Simulation summary

Q: What does r²SCAN give for the (11-1) surface of Li3CaSbO5 (P-1)?
A: The γ_surf is 0.9 J m-2.

Task: estimate the r²SCAN result for a (1 1 0) slab of tetragonal Sc4NbP5 (I4/mmm).
Answer: γ_surf 0.7 J m-2

Task: estimate the r²SCAN result for a (1 1 0) slab of tetragonal Sc2BC2 (I4/mmm).
Answer: γ_surf 1.3 J m-2

Q: What does GGA-PBEsol give for the (103) surface of BaAl2Ge2 (I4/mmm)?
A: The γ_surf is 0.6 J m-2.

Q: What does r²SCAN give for a (2 2 1) slab of orthorhombic Zr2NbAl (Cmcm)?
A: The γ_surf is 1.8 J m-2.

Task: estimate the r²SCAN+rVV10 result for the (010) surface of KNa3InGa3BiSb15 (Pm).
Answer: γ_surf 0.7 J m-2

Task: estimate the r²SCAN+rVV10 result for a (1 1 0) slab of orthorhombic (BF3)(PF3) (P212121) (remark: perhaps lowered by a distortion).
Answer: γ_surf 0.1 J m-2

Q: What does r²SCAN give for a (5 1 1) slab of cubic CaSe2 (Pa-3)?
A: The γ_surf is 0.5 J m-2.

Q: What does r²SCAN give for the (01-18) surface of NbW3 (R-3m)?
A: The γ_surf is 3.2 J m-2.

Task: estimate the r²SCAN+rVV10 result for a (3 1 1) slab of cubic MnTaTe (F-43m) (spin-paired calculation) (remark: may be polar).
Answer: γ_surf 2.2 J m-2

Task: estimate the r²SCAN result for the (40-41) surface of Sc3CoRu3In (R-3m).
Answer: γ_surf 2.1 J m-2

Task: estimate the r²SCAN+rVV10 result for a (1 0 0) slab of monoclinic Pb2S5 (C2).
Answer: γ_surf 0.2 J m-2

Q: What does r²SCAN+rVV10 give for a (2 1 1) slab of cubic Ba3Sn2O5S2 (I213) (remark: perhaps lowered by a distortion)?
A: The γ_surf is 0.6 J m-2.

Q: What does GGA-PBEsol give for the (101) surface of HfZn2Al (P4/mmm)?
A: The γ_surf is 2.0 J m-2.

Q: What does r²SCAN give for the (01-12) surface of La3Cu3BiSb3 (R3c) (remark: may be polar)?
A: The γ_surf is 1.0 J m-2.

Task: estimate the GGA-PBEsol result for a (1 1 0) slab of monoclinic TiV11Ga3Si (Cm).
Answer: γ_surf 2.5 J m-2